Calculated properties

* orthorhombic GeSc₂SeTe₃ (Imm2, orthorhombic), (100) surface plane, film thickness 14.5 Å: DFT (LDA) calculated E_g (direct) 0.632 eV
* rhombohedral In₂Sc₂YN₅ (R-3m, rhombohedral), neutral In-on-Sc antisite defect (InSc), 30 atoms per supercell, pure elements as reference: PET-OMat-S+D3(BJ) (machine-learned potential) ΔE_f 4.53 eV
* ZrS2 (P21/c), (001) surface, 12.4 Å film: DFT-PBEsol conduction band minimum below the vacuum level 4.47 eV
* HfZrTi2Nb2N6 (C2): PET-OMAD-S (machine-learned potential) highest zone-center phonon frequency of the computed cell 638.5 cm⁻¹, mixing energy relative to ZrTiNbN₃ and HfTiNbN₃ in the Imm2 structure -0.287 meV atom⁻¹
* zinc-blende GaN, (110) surface plane, film thickness 6.4 Å: DFT-r2SCAN (remark: doubtful: it includes the strain energy of another functional's geometry) γ_surf 1.95 J/m2
* monoclinic Sn₃Si₇ (Cm, monoclinic), neutral Sn monovacancy (VSn) (site 1 of 3), 30-atom host supercell, Sn-rich regime: DFT-PBEsol (remark: doubtful) ΔE_f 2.57 eV
* CuIrO3 (R-3c): PBE+U N(E) within ~0.4 eV of E_F 0.697 states/eV per atom
* hexagonal graphite (C), free-standing 2D crystal, layer count 3: DFT (LDA) energy of cleavage 0.15 J/m2